{"formula": "Ga3RuEr", "sg": "No. 221", "xc": "r2SCAN", "Er 5d electron count per atom (filled states)": 2.3, "band center ε_5d − E_F of occupied Er states [eV]": -2.81, "Ru 4d electron count per atom (filled states)": 7.4, "band center ε_4d − E_F of occupied Ru states [eV]": -2.15, "Ga 4s electron count per atom (filled states)": 1.0, "band center ε_4s − E_F of occupied Ga states [eV]": -6.71}
{"formula": "lithium platinate", "sg": "No. 12", "xc": "r2SCAN", "Pt 5d electron count per atom (filled states)": 7.7, "platinum 5d band centre (filled states only, valence band top at zero) [eV]": -3.64, "O 2p electron count per atom (filled states)": 5.0, "oxygen 2p band centre (filled states only, valence band top at zero) [eV]": -3.46}
{"formula": "AgBa3Sb2O9", "sg": "No. 164", "xc": "r2SCAN", "Ag 4d electron count per atom (filled states)": 9.4, "band center ε_4d − E_F of occupied Ag states [eV]": -3.24, "Ba 5p electron count per atom (filled states)": 5.9, "band center ε_5p − E_F of occupied Ba states [eV]": -11.29, "Sb 5s electron count per atom (filled states)": 0.7, "band center ε_5s − E_F of occupied Sb states [eV]": -8.71}
{"formula": "Ag5PO4Se", "sg": "No. 129", "xc": "r2SCAN", "Se 4p electron count per atom (filled states)": 4.7, "selenium 4p band centre (filled states only, valence band top at zero) [eV]": -3.27}
{"formula": "Bi3FeMo2O12", "sg": "C2/c", "xc": "r2SCAN+U", "Mo 4d electron count per atom (filled states)": 3.4, "molybdenum 4d band centre (filled states only, valence band top at zero) [eV]": -4.37, "O 2p electron count per atom (filled states)": 4.9, "oxygen 2p band centre (filled states only, valence band top at zero) [eV]": -2.66}
{"formula": "Cd4Te4O14", "sg": "No. 2", "xc": "r2SCAN", "Cd 4d electron count per atom (filled states)": 9.9, "cadmium 4d band centre (filled states only, valence band top at zero) [eV]": -6.05, "Te 5s electron count per atom (filled states)": 1.0, "tellurium 5s band centre (filled states only, valence band top at zero) [eV]": -8.69, "Te 5p electron count per atom (filled states)": 1.6, "tellurium 5p band centre (filled states only, valence band top at zero) [eV]": -4.69}
{"formula": "AgNiLaGe2", "sg": "No. 119", "xc": "r2SCAN", "La 5d electron count per atom (filled states)": 2.2, "band center ε_5d − E_F of occupied La states [eV]": -2.49, "La 4f electron count per atom (filled states)": 0.2, "band center ε_4f − E_F of occupied La states [eV]": -1.84, "Ni 3d electron count per atom (filled states)": 8.9, "band center ε_3d − E_F of occupied Ni states [eV]": -1.46}
{"formula": "GaIr2Mg", "sg": "No. 123", "xc": "r2SCAN", "Ir 5d electron count per atom (filled states)": 8.3, "band center ε_5d − E_F of occupied Ir states [eV]": -2.50, "Ga 4s electron count per atom (filled states)": 1.1, "band center ε_4s − E_F of occupied Ga states [eV]": -7.72, "Ga 4p electron count per atom (filled states)": 2.3, "band center ε_4p − E_F of occupied Ga states [eV]": -4.45}
{"formula": "ordered BaPt2In0.5Ga1.5", "sg": "No. 115", "xc": "r2SCAN", "Ba 5p electron count per atom (filled states)": 5.9, "band center ε_5p − E_F of occupied Ba states [eV]": -13.33, "Pt 5d electron count per atom (filled states)": 9.1, "band center ε_5d − E_F of occupied Pt states [eV]": -3.22, "In 5s electron count per atom (filled states)": 1.3, "band center ε_5s − E_F of occupied In states [eV]": -5.63}
{"formula": "Zn2RhO4", "sg": "P4122", "xc": "r2SCAN", "Zn 3d electron count per atom (filled states)": 9.9, "band center ε_3d − E_F of occupied Zn states [eV]": -5.09, "Rh 4d electron count per atom (filled states)": 7.0, "band center ε_4d − E_F of occupied Rh states [eV]": -3.11, "O 2p electron count per atom (filled states)": 5.1, "band center ε_2p − E_F of occupied O states [eV]": -3.83}
{"formula": "Pd4LaSrSi4", "sg": "No. 123", "xc": "r2SCAN", "Si 3p electron count per atom (filled states)": 3.0, "band center ε_3p − E_F of occupied Si states [eV]": -3.24}
{"formula": "Hf6NiAs2", "sg": "P-62m", "xc": "r2SCAN", "Hf 5d electron count per atom (filled states)": 3.1, "band center ε_5d − E_F of occupied Hf states [eV]": -2.08, "Ni 3d electron count per atom (filled states)": 8.7, "band center ε_3d − E_F of occupied Ni states [eV]": -2.86, "As 4s electron count per atom (filled states)": 1.5, "band center ε_4s − E_F of occupied As states [eV]": -12.05}
{"formula": "CoSbSe", "sg": "No. 198", "xc": "r2SCAN", "Co 3d electron count per atom (filled states)": 7.9, "cobalt 3d band centre (filled states only, valence band top at zero) [eV]": -1.24, "Sb 5s electron count per atom (filled states)": 1.7, "antimony 5s band centre (filled states only, valence band top at zero) [eV]": -8.93, "Sb 5p electron count per atom (filled states)": 3.1, "antimony 5p band centre (filled states only, valence band top at zero) [eV]": -3.06}
{"formula": "Pd3Sc2Ge2", "sg": "No. 12", "xc": "r2SCAN", "Ge 4p electron count per atom (filled states)": 3.1, "band center ε_4p − E_F of occupied Ge states [eV]": -3.48}
{"formula": "Au5Mg4Ca", "sg": "No. 123", "xc": "r2SCAN", "Au 5d electron count per atom (filled states)": 9.8, "band center ε_5d − E_F of occupied Au states [eV]": -4.96}
{"formula": "NdOsO4", "sg": "Pna21", "xc": "r2SCAN", "Nd 5d electron count per atom (filled states)": 1.1, "neodymium 5d band centre (filled states only, valence band top at zero) [eV]": -4.19, "Os 5d electron count per atom (filled states)": 5.3, "osmium 5d band centre (filled states only, valence band top at zero) [eV]": -4.49, "O 2p electron count per atom (filled states)": 4.9, "oxygen 2p band centre (filled states only, valence band top at zero) [eV]": -3.96}
{"formula": "In2ZnPd3", "sg": "No. 123", "xc": "r2SCAN", "In 5p electron count per atom (filled states)": 2.2, "band center ε_5p − E_F of occupied In states [eV]": -3.95}
{"formula": "Ti6IrIn", "sg": "Pm-3", "xc": "r2SCAN", "Ti 3d electron count per atom (filled states)": 2.9, "band center ε_3d − E_F of occupied Ti states [eV]": -1.24, "Ir 5d electron count per atom (filled states)": 7.9, "band center ε_5d − E_F of occupied Ir states [eV]": -3.01, "In 5s electron count per atom (filled states)": 1.2, "band center ε_5s − E_F of occupied In states [eV]": -6.52}
{"formula": "BaGaAlSe4", "sg": "P4/nbm", "xc": "r2SCAN+rVV10", "Se 4p electron count per atom (filled states)": 4.8, "selenium 4p band centre (filled states only, valence band top at zero) [eV]": -1.61}
{"formula": "PdFe2Ba3O9", "sg": "No. 164", "xc": "r2SCAN+U", "O 2p electron count per atom (filled states)": 5.1, "band center ε_2p − E_F of occupied O states [eV]": -2.09}
{"formula": "Al6Ga12Mg", "sg": "No. 148", "xc": "r2SCAN", "Ga 4s electron count per atom (filled states)": 1.2, "band center ε_4s − E_F of occupied Ga states [eV]": -5.49, "Ga 4p electron count per atom (filled states)": 2.0, "band center ε_4p − E_F of occupied Ga states [eV]": -4.39, "Al 3p electron count per atom (filled states)": 1.8, "band center ε_3p − E_F of occupied Al states [eV]": -4.91}
{"formula": "Sc3Ni2Cu", "sg": "P4/mmm", "xc": "r2SCAN", "Sc 3d electron count per atom (filled states)": 2.0, "band center ε_3d − E_F of occupied Sc states [eV]": -2.11, "Ni 3d electron count per atom (filled states)": 8.9, "band center ε_3d − E_F of occupied Ni states [eV]": -2.13, "Cu 3d electron count per atom (filled states)": 9.7, "band center ε_3d − E_F of occupied Cu states [eV]": -3.31}
{"formula": "ordered NaIn0.5Ga1.5I3", "sg": "No. 12", "xc": "r2SCAN+rVV10", "In 5s electron count per atom (filled states)": 1.9, "indium 5s band centre (filled states only, valence band top at zero) [eV]": -3.22, "In 5p electron count per atom (filled states)": 1.1, "Ga 4s electron count per atom (filled states)": 2.0, "gallium 4s band centre (filled states only, valence band top at zero) [eV]": -4.15, "Ga 4p electron count per atom (filled states)": 1.1}
{"formula": "MoCuSbO6", "sg": "No. 102", "xc": "r2SCAN+U", "Cu 3d electron count per atom (filled states)": 9.2, "copper 3d band centre (filled states only, valence band top at zero) [eV]": -2.42, "Mo 4d electron count per atom (filled states)": 3.5, "molybdenum 4d band centre (filled states only, valence band top at zero) [eV]": -4.72, "Sb 5s electron count per atom (filled states)": 0.7, "antimony 5s band centre (filled states only, valence band top at zero) [eV]": -9.38}